| formula | symmetry | functional | result |
|---|---|---|---|
| Co4NiIr3 | C2/m | r²SCAN | electric field gradient Vzz at Ni 1.51 ×10²¹ V/m²; quadrupole asymmetry parameter for nickel 0.74; magnitude of e²qQ/h at the Ni site 5.93 MHz; position of the highest-frequency peak in the nickel NQR spectrum 3.23 MHz |
| Zr10Ga6N | P-31m | r²SCAN | electric field gradient Vzz at Ga 5.77 ×10²¹ V/m²; quadrupole asymmetry parameter for gallium 0.09; magnitude of e²qQ/h at the Ga site 23.9 MHz; position of the highest-frequency peak in the gallium NQR spectrum 11.9 MHz; electric field gradient Vzz at N -0.02 ×10²¹ V/m² |
| K3CaF6 | P21/c | r²SCAN | electric field gradient Vzz at Ca -2.17 ×10²¹ V/m²; quadrupole asymmetry parameter for calcium 0.98; magnitude of e²qQ/h at the Ca site 2.14 MHz; position of the highest-frequency peak in the calcium NQR spectrum 0.411 MHz |
| Ta4CN | C2/m | r²SCAN | electric field gradient Vzz at C 0.09 ×10²¹ V/m²; quadrupole asymmetry parameter for carbon 0.70; electric field gradient Vzz at N 0.37 ×10²¹ V/m²; quadrupole asymmetry parameter for nitrogen 0.54; magnitude of e²qQ/h at the N site 0.185 MHz; position of the highest-frequency peak in the nitrogen NQR spectrum 0.164 MHz |
| TlTcH2Cl8 | C2/m | r2SCAN+rVV10 | electric field gradient Vzz at H 1.70 ×10²¹ V/m²; quadrupole asymmetry parameter for hydrogen 0.05; magnitude of e²qQ/h at the H site 0.118 MHz; position of the highest-frequency peak in the hydrogen NQR spectrum 0.090 MHz |
| NaBeAsO4 | I-4 | r²SCAN | electric field gradient Vzz at Na 1.19 ×10²¹ V/m²; quadrupole asymmetry parameter for sodium 0.00; magnitude of e²qQ/h at the Na site 2.99 MHz; position of the highest-frequency peak in the sodium NQR spectrum 1.49 MHz; electric field gradient Vzz at Be 0.078 ×10²¹ V/m²; quadrupole asymmetry parameter for beryllium 0.00 |
| CsMnTe2 | C2/m | r2SCAN+rVV10 | electric field gradient Vzz at Cs 8.11 ×10²¹ V/m²; quadrupole asymmetry parameter for cesium 0.16; magnitude of e²qQ/h at the Cs site 0.673 MHz; position of the highest-frequency peak in the cesium NQR spectrum 0.144 MHz; electric field gradient Vzz at Mn 1.12 ×10²¹ V/m²; quadrupole asymmetry parameter for manganese 0.46 |
| UCl3F | C2/m | r2SCAN+rVV10 | electric field gradient Vzz at F 3.86 ×10²¹ V/m²; quadrupole asymmetry parameter for fluorine 0.36 |
| LiTlPbF6 | P312 | r²SCAN | electric field gradient Vzz at Li -0.057 ×10²¹ V/m²; quadrupole asymmetry parameter for lithium 0.00; magnitude of e²qQ/h at the Li site 0.055 MHz; position of the highest-frequency peak in the lithium NQR spectrum 0.028 MHz; electric field gradient Vzz at Tl 7.67 ×10²¹ V/m²; quadrupole asymmetry parameter for thallium 0.00 |
| MgCd3Br8 | R-3m | r2SCAN+rVV10 | electric field gradient Vzz at Mg 0.08 ×10²¹ V/m²; quadrupole asymmetry parameter for magnesium 0.00; magnitude of e²qQ/h at the Mg site 0.386 MHz; position of the highest-frequency peak in the magnesium NQR spectrum 0.116 MHz; electric field gradient Vzz at Cd 1.20 ×10²¹ V/m²; quadrupole asymmetry parameter for cadmium 0.23 |
| Na5CrBr8 | Cmmm | r2SCAN+U+rVV10 | electric field gradient Vzz at Cr 1.09 ×10²¹ V/m²; quadrupole asymmetry parameter for chromium 0.06; magnitude of e²qQ/h at the Cr site 3.95 MHz; position of the highest-frequency peak in the chromium NQR spectrum 1.97 MHz |
| Sn(AsO4)F | Pnma | r²SCAN | electric field gradient Vzz at Sn 18.9 ×10²¹ V/m²; quadrupole asymmetry parameter for tin 0.21; electric field gradient Vzz at As 2.27 ×10²¹ V/m²; quadrupole asymmetry parameter for arsenic 0.85; magnitude of e²qQ/h at the As site 17.0 MHz; position of the highest-frequency peak in the arsenic NQR spectrum 9.49 MHz |